Simulation summary

- VO<sub>2</sub>(A) (space group P4/ncc, no. 130): r²SCAN+U formation energy -2.5 eV per atom [observed: formation enthalpy = -717.56 kJ/mol, or -2.479 eV/atom (A (low-temperature), 298 K)]
- tetragonal YOI (space group P4/nmm, no. 129): r²SCAN+rVV10 formation energy -3.0 eV per atom
- Ta<sub>5</sub>Si<sub>2.25</sub>Ge<sub>0.75</sub> (space group I4/mcm, no. 140), randomly mixed alloy: r2SCAN meta-GGA formation energy -0.6 eV per atom
- orthorhombic NiSc<sub>3</sub>C<sub>4</sub> (space group Immm, no. 71): r2SCAN meta-GGA formation energy -0.5 eV per atom
- BaNb0.5Ti0.5O3 (space group Pm-3m), random alloy: r2SCAN meta-GGA formation energy -3.3 eV per atom
- Ga<sub>x</sub>Sc<sub>1−x</sub>TaO<sub>4</sub> (x = 0.75) (space group P2/c, no. 13), randomly mixed alloy: r2SCAN meta-GGA formation energy -2.9 eV per atom
- LaTi<sub>x</sub>Ga<sub>1−x</sub>O<sub>3</sub> (x = 0.5) (space group Pnma, no. 62), randomly mixed alloy: r²SCAN+U formation energy -3.3 eV per atom
- PtS-type PtO: r2SCAN meta-GGA formation energy -0.4 eV per atom [observed: formation enthalpy = -71.2 kJ/mol (298 K)]
- tetragonal Ti<sub>2</sub>BaAs<sub>2</sub>O (space group P4/mmm, no. 123): r2SCAN meta-GGA formation energy -1.8 eV per atom
- rhombohedral Sc<sub>2</sub>TeS (space group R3m, no. 160): r2SCAN meta-GGA formation energy -1.7 eV per atom
- cubic GeTe (space group Fm-3m): r²SCAN+rVV10 formation energy 0.0 eV per atom [observed: GeTe (R3m): formation enthalpy = -33.5 kJ/mol, or -0.174 eV/atom]
- monoclinic Sn<sub>2</sub>Zn<sub>2</sub>As<sub>3</sub>P (space group C2, no. 5): r²SCAN+rVV10 formation energy -0.3 eV per atom